Simulation summary

Q: What does r2SCAN give for tetragonal Ag1 Co4 Fe1 Ga2 in #123?
A: The net magnetic moment is 0.99 μB per atom.